Simulation summary

Formula	Space group	Case	Functional	Remark	Result
conversion of H2O* + O* into 2 OH* on the Ir(211) slab	-	-	rev-vdW-DF2	not checked against measurements	ΔE of reaction with adsorbates at infinite separation -0.44 eV
non-crystalline Ta2O5 with 4.7 surface OH groups per square nanometer	-	reaction O-[C3H9Si]* + MoO2Cl2 → O-MoOCl2(O[C3H9Si])* at a full inhibitor layer of (dimethylamino)trimethylsilane (bound by SiMe3(NMe2) + H* → SiC3H9* + C2H7N; 3.9 per nm²), cell footprint 1.27 nm²	rev-vdW-DF2//r²SCAN+rVV10	not checked against measurements; one patch of a glass that a learned potential made; the slab has a lower form	ΔE‡ relative to the separated reactants 2.08 eV; ETS − EIS, with the adsorbed state as initial state (IS) 2.43 eV; E(adsorbed products) − E(separated reactants) 0.59 eV
a-Si3N4 slab terminated by NH2 (4.3 nm⁻²) and NH (4.3 nm⁻²)	-	reaction [C2H3O2]* + HfCp2Cl2 → Cl* + [C2H3O2]Hf(C5H5)2Cl (HfCp2Cl2 = dichlorobis(cyclopentadienyl)hafnium) at a full inhibitor layer of acetic acid (bound by AcOH + NH2* → C2H3O2* + NH3; 4.3 per nm²), cell footprint 1.16 nm²	r²SCAN+rVV10	not checked against measurements; from a constrained structure, not a true saddle; its edge-sharing tetrahedra may be unusually reactive; one patch of a glass that a learned potential made; the slab has a lower form	ΔE‡ relative to the separated reactants 1.61 eV; ETS − EIS, with the adsorbed state as initial state (IS) 2.53 eV
reaction MoHCp2* → MoCp2* + H* on Mo(321)	-	-	optB88-vdW//rev-vdW-DF2	this method puts whole depositions too far uphill	ΔE of reaction with adsorbates at infinite separation -0.30 eV
Cu + Xe system (two neutral atoms in free space)	-	lowest-lying state found, unrestricted orbitals	scalar-relativistic r²SCAN	-	Nα − Nβ at R = 0.3 Å 1; Nα − Nβ at R = 0.35 Å 1; Nα − Nβ at R = 0.4 Å 1; Nα − Nβ at R = 0.45 Å 3; Nα − Nβ at R = 0.5 Å 3; Nα − Nβ at R = 0.6 Å 1
RuCp2 adsorbed on bare bixbyite In2O3(111)	-	molecularly adsorbed at 0.56 per nm²	ωB97M-V//r²SCAN+rVV10	not checked against measurements	adsorption energy E_ads (negative = exothermic) -1.17 eV
bare TiC(100) slab	-	MoCl5 adsorbed, cell footprint 1.21 nm²	rev-vdW-DF2//r²SCAN+rVV10	not checked against measurements	molecular adsorption energy, E(surface + molecule) − E(surface) − E(molecule) -4.02 eV
Ti(CH3)Cl on the Si-terminated C49-TiSi2(021) surface (a < c < b)	-	-	rev-vdW-DF2	this method missed its lab check	formation energy (reference phases: Ti(s), CH4(g), HCl(g), H2(g)) -2.12 eV
shorted parallel-plate capacitor made of (0001)-oriented WZ Al0.67Sc0.33N and (111)-oriented, silicon-terminated NiSi2 electrodes	-	8 cation planes thick, ordered alloy with zigzag chains of the rarer cation, fluorite-type NiSi2 strained to fit the film, abrupt single-domain model, polarized from bottom to top, with one N vacancy in the outermost layer at the bottom interface, one per 83 Å², neutral cell, planes counted from the interface that the polarization points away from	r²SCAN+rVV10	not checked against measurements	average atoms-in-molecules (AIM) charge per cation in cation layer 1 2.06 e; average atoms-in-molecules (AIM) charge per cation in cation layer 2 2.23 e; average atoms-in-molecules (AIM) charge per cation in cation layer 3 2.23 e; average atoms-in-molecules (AIM) charge per cation in cation layer 4 2.23 e; average atoms-in-molecules (AIM) charge per cation in cation layer 5 2.23 e; average atoms-in-molecules (AIM) charge per cation in cation layer 6 2.23 e
HI adsorbed on W(110)	-	-	rev-vdW-DF2	this method missed its lab check	E_ads (negative if bound) -0.84 eV
the gas-phase silylation GeCl4 + SiH2Cl2 → GeCl3SiHCl2 + HCl	-	-	r²SCAN-D4//ωB97X-D3(BJ)	not checked against measurements	activation enthalpy at 298 K relative to the separated reactants on the singlet surface 224.7 kJ mol⁻¹
interstitial H near the interface of amorphous HfO2 on amorphous InGaZnO4	-	5.2 Å into the amorphous HfO2 from interface 1, bonded to 1 O at charge +1, bonded to 2 Hf at charge -1	HISS	one site in one model; shallow levels aren't counted	thermodynamically stable charge state for all Fermi levels in the gap of amorphous InGaZnO4 1 e
gas-phase ion-pair formation e⁻ + Si(vinyl)4 → Si(vinyl)3⁺ + C2H3⁻ + e⁻	-	-	B2GP-PLYP-D3(BJ)//ωB97X-D3(BJ)	not checked against measurements	thermochemical reaction threshold ΔE(0 K) 9.43 eV
reaction Rh(acac)(cod)* → Rh(cyclo[CH2CH2CHCHCH2CHCHCH])(acac)* + H* on Rh(111) precovered with 5.1 H per nm²	-	1.57 nm² cell, acac: acetylacetonate, cod: 1,5-cyclooctadiene	optB88-vdW//rev-vdW-DF2	the same calculation in rev-vdW-DF2 missed its lab check on clean surfaces' barriers	transition-state energy relative to the adsorbed reactant 1.01 eV
Nb (niobium metal)	Im-3m	tensile loading in the [100] direction, uniaxial stress state	DFT (r2SCAN)	-	volume change at 1% tensile strain 0.3 %; volume change at 2.5% tensile strain 0.8 %; volume change at 5% tensile strain 1.7 %
bare AlN(10-10)	-	Si atom (bonded to 4 F) of intact adsorbed SiF4, coverage 1.08 per nm²	PBEsol ΔSCF on r²SCAN+rVV10 geometries	not checked against measurements; at best metastable, as a reacted form is lower; less sure, as electrons probably drifted into a level that the hole pulls down	ΔEB(Si 2p3/2) relative to Si bound to 4 F in SiF4(g) -0.43 eV
amorphous In-Zn oxide (In:Zn = 2:1)	-	In atom (bonded to 5 O; to 4 O without the defect; 2.59 Å from the defect) at interstitial H (charge +1; as a hydroxyl; nearest metals In at 2.6 Å, Zn at 2.6 Å, In at 2.7 Å, In at 3.1 Å and In at 3.2 Å)	DFT (r2SCAN)	such values missed their lab check, which had only other elements; a learned potential made the glass; includes a lasting rearrangement of the glass	C_Q(¹¹⁵In) -117 MHz; EFG asymmetry parameter η 0.26
W5Si3	I4/mcm	interstitial Cl	DFT (r2SCAN)	not checked against measurements; a host atom left its site as it relaxed	formation energy relative to the most stable Cl site in the extreme W-rich limit, where a native defect has zero formation energy 3.47 eV; formation energy relative to the most stable Cl site in the extreme Si-rich limit, where a native defect has zero formation energy 4.05 eV; relative formation energy of Cl (most stable site = 0) at chemical potentials midway between the two limits 3.69 eV
wurtzite AlN with Zn on 8.33% of the cation sites and Zr on 8.33% of the cation sites	-	(0001) film at -3% biaxial strain, one quasi-random Al40Zn4Zr4N48 cell, single domain	r²SCAN+rVV10	not checked against measurements	stiffness tensor element c11 402 GPa; stiffness tensor element c12 182 GPa; stiffness tensor element c13 125 GPa; stiffness tensor element c33 401 GPa; stiffness tensor element c44 87 GPa
the gas-phase dissociation LaCl2Br → LaCl2 + Br	-	-	ωB97M-V//ωB97X-D3(BJ)	not checked against measurements	ΔE_diss(0 K) 4.68 eV
gas-phase dissociative ionization e⁻ + MoOCl(OMe) → MoCl(OMe) + O⁺ + 2 e⁻	-	-	ωB97M-V//ωB97X-D3(BJ)	not checked against measurements	thermochemical reaction threshold ΔE(0 K) 20.40 eV
gaseous SeCl	-	name: selenium monochloride	CCSD(T)//ωB97X-D3(BJ)	-	adiabatic electron affinity Eea 2.44 eV
4H-SiC	P63mc	Er on C's site, on the 2a site with 4 Si neighbours at a mean 1.89 Å	DD-RSH-CAM	a further charge may be stable; this method missed its lab check	lowest stable net charge -1 e
3C-SiC (F-43m) containing 3.0×10²¹ cm⁻³ of substitutional N_Si (6.25% of the Si sublattice)	-	neutral impurities periodically arranged on sites of 3m symmetry, undoped crystal's r2SCAN cell dimensions, no spin-orbit interaction	HSE06 on r²SCAN geometries	not checked against measurements; the valence band edge is ill-defined	computed mean energy of the majority-spin in-gap impurity band above the valence band maximum 1.00 eV; computed lower edge of the majority-spin in-gap impurity band relative to the VBM 0.63 eV; computed energy above Ev of the top of the majority-spin impurity band in the band gap 1.18 eV; majority-spin in-gap impurity band (IB) filling factor 100 %; percentage nitrogen character of the dopant-induced in-gap band in the majority spin channel 35 %; combined contribution of the sites adjacent to the N dopant to the spin-majority defect band in the gap 33 %